An O atom (neighbours Ga at 1.86 Å (which has 4 O), Zn at 1.89 Å (4 O), In at 2.15 Å (6 O)) in a-In–Ga–Zn–O with cation ratio In:Ga:Zn = 2:1:3 (melt-quench model no. 6, without defects) was studied in HSE06 ΔSCF on r2SCAN geometries (remark: not checked against measurements; a learned potential made the glass), where its O 1s chemical shift in binding energy, referenced to the average of all O sites in the defect-free film equals 0.38 eV.
Within PBEsol ΔSCF on HSE06 geometries, an O atom (bonded to 1 N at 1.54 Å and 2 Al at 1.77 to 1.84 Å; bonded to the added N; 5.1 Å into the amorphous Al2O3 from the interface) at an O vacancy with added N (charge +1; 5.3 Å into the amorphous Al2O3 from the interface) in a stack of bilayer of a-Al₂O₃ on top of a-InGaZn₄O₇ (remark: atoms' shifts narrowly missed their lab check; one small model of the interface; a final state kept from drawing electrons into an empty level) is found to have an oxygen 1s binding energy minus its average over the interior of the amorphous Al₂O₃ lacking the defect of 1.85 eV, an initial-state O 1s CLS vs. the mean line of the defect-free a-Al₂O₃ interior of 2.15 eV and a core-hole relaxation contribution to the O 1s chemical shift vs. the defect-free a-Al₂O₃ interior average of -0.30 eV.
An O atom (neighbours Zn at 1.96 Å (which has 4 O), Zn at 2.05 Å (4 O), In at 2.15 Å (6 O), In at 2.21 Å (6 O)) in a-In–Ga–Zn–O with cation ratio In:Ga:Zn = 3:1:1 (melt-quench model no. 5, without defects) was studied in HSE06 ΔSCF on r2SCAN geometries (remark: not checked against measurements; a learned potential made the glass), where its O 1s chemical shift in binding energy, referenced to the average of all O sites in the defect-free film equals -0.48 eV.
Within PBEsol ΔSCF on r2SCAN+rVV10 geometries, an O atom (in C2H3O2; bonded to C, and to 2 Y of the surface) of reacted acetic acid (split into C2H3O2 (on Y) and H (on O)) on bixbyite Y₂O₃(111) fluorinated to 3.1 bridge-bonded F atoms nm⁻² (coverage = 0.52/nm2) (remark: not checked against measurements; other products may be lower) is found to have a chemical shift ΔE_b of the oxygen 1s binding energy relative to oxygen bonded to carbon in AcOH vapour of -1.57 eV.
Within HSE06 ΔSCF, an O atom (bonded to 1 Si at 1.58 Å and 1 Hf at 2.07 Å with an angle of 97°; 4.7 Å from the defect's centre; 0.5 Å into the amorphous SiO2 from the interface) at an O vacancy (charge -2; 3.0 Å into the orthorhombic Hf0.5Zr0.5O2 from the interface) in a stack of orthorhombic Hf0.5Zr0.5O2(100) on amorphous SiO2 (remark: atoms' shifts narrowly missed their lab check; one small model of the interface; the alloy is an ordered stand-in; includes this model's interface dipole) is found to have an O 1s core-level shift vs. the average line in pristine orthorhombic Hf₀.₅Zr₀.₅O₂ of -0.51 eV.
An O atom (bonded to 2 Si at 1.59 to 1.74 Å with an angle of 128°; 2.2 Å from the defect's centre; 4.0 Å into the amorphous SiO2 from the interface) at interstitial H (charge -1; 3.5 Å into the amorphous SiO2 from the interface) in a stack of SiO₂/4H-SiC(11-20) system with nitrogen incorporation was studied in r2SCAN ΔSCF on HSE06 geometries (remark: atoms' shifts narrowly missed their lab check; one small model of the interface), where its oxygen 1s binding energy minus its average over the interior of the amorphous SiO₂ lacking the defect equals -2.32 eV.
Within r2SCAN ΔSCF on HSE06 geometries, an O atom (bonded to 4 Zr at 2.15 to 2.68 Å; 5.1 Å from the defect's centre; 5.1 Å into the amorphous ZrO2 from the other interface) at an O vacancy (charge 0; 5.6 Å into the amorphous ZrO2 from the interface) in a stack of bilayer of a-ZrO₂ on top of a-Al₂O₃ (remark: atoms' shifts narrowly missed their lab check; one small model of the interface) is found to have an oxygen 1s binding energy minus its average over the interior of the amorphous ZrO₂ lacking the defect of -0.17 eV.
An O atom (bonded to 3 Ti at 1.99 to 2.36 Å and 1 Hf at 2.10 Å; 2.2 Å from the defect's centre; 1.2 Å outside the electrode's outer plane that the polarization points towards) at interstitial F (2.4 Å into the orthorhombic Hf0.5Zr0.5O2 from the electrode's outer plane that the polarization points towards) in a stack of o-Hf₀.₅Zr₀.₅O₂ layer with TiN(111) contacts on both sides and a surplus of 5.6 O atoms per nm² was studied in r2SCAN ΔSCF (remark: atoms' shifts narrowly missed their lab check; one small model of the interface; the oxide has a head-to-head domain wall), where its ΔE_B(O 1s) relative to the same atom in the defect-free system equals -0.73 eV.
An O atom (bonded to C, and to Al of the surface; O-C 1.33 Å, O-surface Al 1.77 Å; one of 2 alike) of intact adsorbed Mo(CO)6 on pristine AlN(10-10) (coverage = 1.08/nm2) was studied in HSE06 ΔSCF on r2SCAN+rVV10 geometries (remark: not checked against measurements; a bond of the surface opens), where its shift in O 1s binding energy from O bonded to C in gaseous hexacarbonylmolybdenum equals -3.87 eV.
An O atom (neighbours Ga at 1.92 Å (which has 5 O), Ga at 1.96 Å (5 O), Zn at 1.96 Å (4 O), Zn at 2.18 Å (4 O); 2.53 Å from the defect) at interstitial H (charge -1; as H on metal; nearest metals Zn at 1.7 Å, Ga at 1.7 Å, Zn at 2.8 Å, Ga at 3.1 Å and Ga at 3.1 Å) in non-crystalline Ga-Zn oxide of metal composition Ga:Zn = 5:1 was studied in LAK ΔSCF on r2SCAN geometries (remark: not checked against measurements; a learned potential made the glass; usually not the lowest form at this charge; without the cell's charged background, about 0.2 eV higher per unit of positive charge), where its O 1s chemical shift in binding energy, referenced to the average of all O sites in the defect-free film equals -0.90 eV.
The V_O-Hᵢ associate in zircon-type ZrSiO₄ (charge -1, atom: O with 1 Si at 1.62 Å and 2 Zr at 2.25 to 2.34 Å, 4.1 Å from the defect) was studied in r2SCAN ΔSCF (remark: such values missed their lab check), where its O 1s binding energy shift with respect to the pristine bulk equals -0.73 eV, its initial-state term of ΔE_B(O 1s) (defective minus perfect crystal) equals -0.67 eV and its screening contribution to the O 1s binding-energy shift with respect to the pristine crystal equals -0.06 eV.
An O atom (in O3Ru; bonded to Ru, and to 2 Al of the surface; one of 2 alike) of reacted RuO4 (split into O3Ru (on Al) and O (on Al)) on adsorbate-free Al (111) facet (coverage = 0.91/nm2) was studied in PBEsol ΔSCF on r2SCAN+rVV10 geometries (remark: not checked against measurements; other products may be lower), where its O 1s BE shift (after adding the work function of the surface without adsorbates, reference: O attached to Ru in RuO₄ vapor) equals -4.39 eV.
The In_Ga-Ti_Ga associate in monoclinic gallium(III) oxide (charge +1, on the Ga site with 6 O at 1.94 to 2.07 Å, atom: O with 1 Ga at 1.87 Å, 1 Ti at 1.87 Å and 1 In at 2.16 Å, 1.9 Å from the defect) was studied in HSE06 ΔSCF on r2SCAN geometries (remark: such values missed their lab check), where its O 1s core-level shift relative to the same site in the perfect crystal equals 0.69 eV and its O 1s core-level binding energy shift relative to the average over O sites in the perfect crystal equals 0.46 eV.
An O atom (of a hydroxyl; neighbours Zn at 2.05 Å (which has 4 O), Zn at 2.12 Å (4 O), In at 2.25 Å (6 O); H at 0.971 Å; 0.97 Å from the defect) at interstitial H (charge +1; as a hydroxyl; nearest metals Zn at 2.4 Å, Zn at 2.5 Å, In at 2.7 Å, In at 2.7 Å and Zn at 3.0 Å) in non-crystalline In-Zn oxide of metal composition In:Zn = 1:2 was studied in r2SCAN ΔSCF (remark: a learned potential made the glass; without the cell's charged background, about 0.2 eV higher per unit of positive charge), where its O 1s chemical shift in binding energy, referenced to the average of all O sites in the defect-free film equals 2.06 eV.
An O atom (in C4H9O2Sb; bonded to C and Sb; accepting an H bond from O; one of 2 alike) of the adsorbed product of the step O-Sb(OEt)2* + H → O-Sb(OEt)(OCHMe)* + H2 (earlier: Sb(OEt)3 binds at O-H and loses OEt as EtOH) on hydroxylated α-cristobalite SiO₂(101) (single silanols, 4.9 OH/nm²) (coverage = 0.61/nm2) was studied in r2SCAN ΔSCF on r2SCAN+rVV10 geometries (remark: not checked against measurements; the product may have lower forms; less sure, as electrons probably drifted into a level that the hole pulls down), where its core-level O 1s binding-energy shift (relative to O bonded to C and Sb in gaseous Sb(OEt)3) equals 0.20 eV and its final-state (screening) part of the O 1s shift (relative to O bonded to C and Sb in gaseous Sb(OEt)3) equals -0.71 eV.
An O atom (bonded to 2 Si at 1.60 to 1.61 Å with an angle of 138°; 5.3 Å from the defect's centre; 4.5 Å into the amorphous SiO2 from the interface) at an O vacancy (charge 0; 2.0 Å into the amorphous SiO2 from the interface) in a stack of m-phase HfO₂(001) on an amorphous SiO₂ layer was studied in PBEsol ΔSCF on HSE06 geometries (remark: atoms' shifts narrowly missed their lab check; one small model of the interface; includes this model's interface dipole), where its ΔE_B(O 1s) relative to the average inside defect-free monoclinic HfO₂ equals 1.37 eV, its initial-state part of the O 1s XPS chemical shift, measured from the mean line position within the monoclinic HfO₂ with the defect absent equals -0.28 eV and its final-state contribution to the O 1s core-level shift relative to the average line inside defect-free monoclinic HfO₂ equals 1.65 eV.
Within PBEsol ΔSCF on HSE06+D3(BJ) geometries, an O atom (bonded to 1 H at 0.96 Å and 2 Hf at 2.09 to 2.26 Å; bonded to the added H; 1.3 Å into the amorphous HfO2 from the interface) at interstitial H (charge +1; 0.5 Å into the amorphous HfO2 from the interface) in a stack of a-HfO₂/ML-WS₂ (remark: atoms' shifts narrowly missed their lab check; one small model of the interface) is found to have an oxygen 1s binding energy minus its average over the interior of the amorphous HfO₂ lacking the defect of 1.48 eV, an initial-state O 1s CLS vs. the mean line of the defect-free a-HfO₂ interior of 0.97 eV and a core-hole relaxation contribution to the O 1s chemical shift vs. the defect-free a-HfO₂ interior average of 0.51 eV.
An O atom (bonded to 1 Si at 1.62 Å and 1 As at 1.90 Å with an angle of 119°; bonded to the added As; 0.8 Å into the amorphous Si3N4 from the interface) at a Si dangling bond (backed by two N and one O) with As in place of the Si (charge -2; at the interface) in a stack of SiO₂ film on Si₃N₄ was studied in r2SCAN ΔSCF on HSE06 geometries (remark: atoms' shifts narrowly missed their lab check; one small model of the interface; includes this model's interface dipole), where its oxygen 1s binding energy minus its average over the interior of the amorphous SiO₂ lacking the defect equals -3.20 eV.
Within r2SCAN ΔSCF, an added O atom (bonded to 6 Ti at 2.16 to 2.21 Å; 4.2 Å into the electrode from the electrode's outer plane) at O on N's site (4.2 Å into the electrode from the electrode's outer plane) in a stack of TiN(001)/a-Al₂O₃/TiN(001) stack (remark: atoms' shifts narrowly missed their lab check; one small model of the interface; the stack has a lower, rebuilt form; the shift's zero is unsure by a few tenths of an eV; includes this model's interface dipole) is found to have an O 1s CLS vs. the mean BE 3–5.5 Å from the metal in defect-free a-Al₂O₃ of -1.29 eV.
Within LAK ΔSCF on r2SCAN geometries, an O atom (neighbours Ga at 1.81 Å (which has 4 O), Zn at 1.95 Å (4 O), Zn at 1.95 Å (4 O)) in a-In–Ga–Zn–O with cation ratio In:Ga:Zn = 1:1:4 (melt-quench model no. 5, without defects) (remark: not checked against measurements; a learned potential made the glass) is found to have an O 1s chemical shift in binding energy, referenced to the average of all O sites in the defect-free film of -0.35 eV.
An O atom (neighbours In at 2.10 Å (which has 5 O), In at 2.12 Å (6 O), In at 2.13 Å (5 O), In at 2.56 Å (6 O); 2.59 Å from the defect) at interstitial H (charge -1; as H on metal; nearest metals Ga at 1.5 Å, In at 2.5 Å, Ga at 2.6 Å, Ga at 3.1 Å and In at 3.4 Å) in non-crystalline In-Ga oxide of metal composition In:Ga = 2:1 was studied in HSE06 ΔSCF on r2SCAN geometries (remark: not checked against measurements; a learned potential made the glass; usually not the lowest form at this charge; includes a lasting rearrangement of the glass; without the cell's charged background, about 0.2 eV higher per unit of positive charge), where its O 1s chemical shift in binding energy, referenced to the average of all O sites in the defect-free film equals -0.38 eV.
Within PBEsol ΔSCF on r2SCAN geometries, Mg on Hf's site next to Ti on Hf's site in HfZrO4 (space group Pc) (polar orthorhombic phase, Hf and Zr in alternate (001) planes, charge 0, atom: O with 1 O at 1.50 Å, 1 Mg at 2.03 Å and 2 Zr at 2.34 to 2.36 Å, 2.0 Å from the defect) (remark: such values missed their lab check; less sure, as charge may have moved towards the hole) is found to have an O 1s core-level shift relative to the same site in the perfect crystal of 1.95 eV and an O 1s core-level binding energy shift relative to the average over O sites in the perfect crystal of 2.17 eV.
Within PBEsol ΔSCF on HSE06 geometries, an O atom (bonded to 2 Ga at 1.81 to 1.91 Å and 1 Zn at 1.94 Å; 2.7 Å from the defect's centre; 2.3 Å into the amorphous In3GaZn2O8 from the interface) at an O vacancy with added NH (charge +3; spin moment 1 μB; 1.0 Å into the amorphous In3GaZn2O8 from the interface) in a stack of amorphous Al2O3 on amorphous In3GaZn2O8 (remark: atoms' shifts narrowly missed their lab check; one small model of the interface; the mean of any spin-split line; includes a wider rearrangement of the stack; atoms move off their sites) is found to have a ΔE_B(O 1s) relative to the same atom in the defect-free system of 0.38 eV.
An O atom (bonded to 3 Hf at 1.97 to 2.20 Å; 5.0 Å from the defect's centre; 3.3 Å into the amorphous HfO2 from the interface) at a Se vacancy with added 2 F (charge -2; 1.2 Å into the monolayer WSe2 from the interface) in a stack of a-HfO₂/ML-WSe₂ was studied in HSE06 ΔSCF on HSE06+D3(BJ) geometries (remark: atoms' shifts narrowly missed their lab check; one small model of the interface), where its oxygen 1s binding energy minus its average over the interior of the amorphous HfO₂ lacking the defect equals -0.22 eV.